Computed values

Compound	Space group	System	Theory	Remark	Result
ordered Ge0.5Si2.5N4	I-4, no. 82	(001) biaxial strain, ε∥ = +1.6%, ε⊥ = 0	LDA	doubtful	hole eff. mass (directional harmonic avg.) 1.330 m_0
ordered Cd0.5Hg0.25Zn0.25S	P3m1, no. 156	under biaxial strain of -1.6% in the (0001) plane	r²SCAN	-	hole eff. mass (directional harmonic avg.) 0.356 m_0; strain energy 4.011 meV atom⁻¹; ⟨σ∥⟩ (tension positive) -1.565 GPa
LiInO2 (lithium indium oxide)	R-3m, no. 166	-	GGA-PBEsol	doubtful	hole eff. mass (directional harmonic avg.) 1.774 m_0
scandium gallium oxide ScGa3O6	Cm, no. 8	-	GGA-PBEsol	doubtful	hole eff. mass (directional harmonic avg.) 1.035 m_0
indium yttrium aluminum nitride InYAl4N6	P3m1, no. 156	-	LAK	-	hole eff. mass (directional harmonic avg.) 0.864 m_0
ordered W0.5Mo0.5S2	-	two-dimensional (2D) nanosheet	GGA-PBE	-	hole eff. mass (directional harmonic avg.) 0.492 m_0
sodium lithium fluoride NaLi2F3	I4/mmm, no. 139	+2% [001] uniaxial strain	GGA-PBE	doubtful	hole eff. mass (directional harmonic avg.) 2.381 m_0
GeIn3SbS7	P3m1, no. 156	-	vdW-DF-cx	-	hole eff. mass (directional harmonic avg.) 0.752 m_0